Computed values

1. (0001) face of beta-Si₃N₄ carrying 6.0 NH₂ sites and 6.0 NH sites per nm², band of the antisymmetric N-H stretch of weakly hydrogen-bonded NH2 bonded to Si (one mode per cell) at the reacting site after the step N-H* + SiMe2(NMe2)2 → N-SiMe2(NMe2)* + HNMe2, computational cell 1.5 nm² in area: DFT-PBEsol (remark: not checked against measurements; the product may have lower forms) infrared intensity (per cell, field normal to the surface) 15 km/mol